Mn2Pt9Cu [P4/mmm]
functional: r²SCAN
remark: metallic, and in good metals electrons carry most of the heat
ratio of bulk modulus to shear modulus: 2.73
longitudinal acoustic velocity: 4.37 km s⁻¹
transverse speed of sound: 2.17 km s⁻¹
Debye velocity: 2.43 km s⁻¹
Debye temperature θD: 295 K
κL,min: 0.80 W/m·K